At the DFT-r2SCAN level, MnFe6Co4Al in P4/nmm, #129 shows a mass per unit volume of 7.85 g/cm3, an E_compound − E_competing phases of 17 meV per atom, a cohesive energy (E_coh) of 4.69 eV/atom and an electronic DOS g(E_F) of 0.40 per eV per atom.
At the DFT-r2SCAN level, HfTi2SbN2 in P6_3/mmc, #194 shows a mass per unit volume of 8.71 g/cm3, an E_compound − E_competing phases of 149 meV per atom, a cohesive energy (E_coh) of 6.00 eV/atom and an electronic DOS g(E_F) of 0.67 per eV per atom.
According to DFT (LDA), Zr3N in P6_322, #182 has a mass per unit volume of 6.88 g/cm3, an E_compound − E_competing phases of 16 meV per atom and an electronic DOS g(E_F) of 0.62 per eV per atom.
According to DFT-PBEsol, SrIrSi4 in Pmma, #51 has a mass per unit volume of 6.14 g/cm3, an E_compound − E_competing phases of 245 meV per atom and an electronic DOS g(E_F) of 0.37 per eV per atom.
According to DFT-r2SCAN, Dy10TiSi9O34 in Cm has a mass per unit volume of 5.70 g/cm3 and an E_compound − E_competing phases of 43 meV per atom.
At the DFT-r2SCAN level, ScZrC in Imma, #74 shows a mass per unit volume of 4.71 g/cm3, an E_compound − E_competing phases of 50 meV per atom, a cohesive energy (E_coh) of 6.42 eV/atom and an electronic DOS g(E_F) of 0.66 per eV per atom.
At the r²SCAN+rVV10 level, Bi2Cu4ThO4S4 in I4/mmm (no spin) shows a mass per unit volume of 7.50 g/cm3, a cohesive energy (E_coh) of 4.72 eV/atom and an electronic DOS g(E_F) of 0.49 per eV per atom.
At the DFT-r2SCAN level, KSc6Zr2N9 in P-3m1 shows a mass per unit volume of 4.63 g/cm3, an E_compound − E_competing phases of 5 meV per atom and a cohesive energy (E_coh) of 6.37 eV/atom.
According to DFT-r2SCAN, Cu5Ga2Al3O10 in C2/m, #12 has a mass per unit volume of 5.63 g/cm3, an E_compound − E_competing phases of 7 meV per atom and a cohesive energy (E_coh) of 5.17 eV/atom.
At the DFT-r2SCAN level, CaTi6O12 in C2/m, #12 shows a mass per unit volume of 3.80 g/cm3, an E_compound − E_competing phases of 36 meV per atom and a cohesive energy (E_coh) of 6.67 eV/atom.
At the DFT-r2SCAN level, Ti5B6 in Cmmm shows a mass per unit volume of 4.59 g/cm3, an E_compound − E_competing phases of 3 meV per atom, a cohesive energy (E_coh) of 6.46 eV/atom and an electronic DOS g(E_F) of 0.36 per eV per atom.
At the r²SCAN+U level, NiThO3 in Pnma, #62 shows a mass per unit volume of 9.26 g/cm3 and an E_compound − E_competing phases of 102 meV per atom.
At the DFT-r2SCAN level, MgBeC in P4/nmm, #129 shows a mass per unit volume of 2.77 g/cm3, an E_compound − E_competing phases of 177 meV per atom and a cohesive energy (E_coh) of 4.33 eV/atom.
At the DFT-r2SCAN level, Fe4CoAs4 in I4/m, #87 shows a mass per unit volume of 7.20 g/cm3, a cohesive energy (E_coh) of 3.92 eV/atom and an electronic DOS g(E_F) of 0.396 per eV per atom.
At the r²SCAN+rVV10 level, KGdO2 in R-3m shows a mass per unit volume of 5.78 g/cm3, an E_compound − E_competing phases of -159 meV per atom and a cohesive energy (E_coh) of 5.70 eV/atom. Measurements on it find a density of 5.73 g/cm³ (α-NaFeO2 type, X-ray density).
According to r²SCAN+D4, Pt3Bi4 in P-3m1 has a mass per unit volume of 13.77 g/cm3 and an electronic DOS g(E_F) of 0.497 per eV per atom.